Computed values

an optimally tuned hybrid with spin-orbit coupling predicts that monoclinic Sr2BiTaO6 (space group P21/c) has a theoretical E_g of 3.27 eV.
r²SCAN gives monoclinic Ca2Ir2In (space group C2/c) a formation energy of -0.53 eV atom⁻¹.